NbSi2 (#180), bound C–vacancy pair, with the vacancy on the Nb site,, C in 4-fold Si coordination | DFT-r2SCAN (remark: not checked against measurements) | vacancy trapping energy of interstitial carbon neglecting zero-point energy (positive when trapping is favorable): 1.06 eV | Eb of interstitial C to the vacancy (with ZPE, Eb > 0 for attraction): 1.05 eV
Ta2N (#162), bound C–vacancy pair, with the vacancy on the Ta site,, 5 Ta neighboring C, with off-lattice displacement of host N | RPBE on rescaled r2SCAN geometries (remark: not checked against measurements; the lowest interstitial has a host atom off its site, which may take a high barrier to reach; in the undisturbed crystal it would dissolve less, bind to vacancies more strongly and perhaps move faster) | vacancy trapping energy of interstitial carbon neglecting zero-point energy (positive when trapping is favorable): 0.19 eV | trapping energy of interstitial carbon at the vacancy (positive if trapping is favourable, including r2SCAN zero-point energy): 0.20 eV